Computed values

| Crystal | Symmetry | Case | Method | RPBE-calculated carbon adsorption energy ΔE_C* [eV] |
|---|---|---|---|---|
| Lu₅Pd₄Si₆(203̄) surface | C2/m | slab: large | RPBE | 1.25 |
| SrCu₄Si₂(001) surface | Cmmm | slab: large | RPBE | 2.45 |
| BaAgP(101̄2) surface | P6₃/mmc | - | RPBE | 4.03 |
| SmPd₃S₄(211) surface | Pm3̄n | - | RPBE | 3.34 |